DFT results

GAM run on PdK₂F₃Br(010) surface in Amm2, orthorhombic, film 9.9 angstroms in thickness finished: E_vac − E_VBM = 5.1 eV
MACE-MPA-0 (machine-learned potential) run on CaSn2Ge2O9 in C2 finished: maximum zone-centre phonon frequency ω_max of the modelled cell = 798.4 cm⁻¹, excess enthalpy over a mechanical mixture of C2 CaGe₄O₉ and C2 CaSn₄O₉ = 39.68 meV atom⁻¹
r²SCAN run on Nb in Im-3m finished: bulk modulus K = 176 GPa [experimental value: bulk modulus = 170.3 GPa (bcc)]
HSE06 run on ordered NbAs₀.₅P₀.₅ in C2, monoclinic, substitutional titanium impurity at the niobium site (Ti(Nb)) (site 3 of 5), 1 out of 16 (remark: doubtful: it includes the strain energy of another functional's geometry) finished: ΔE_sub = 0.1 eV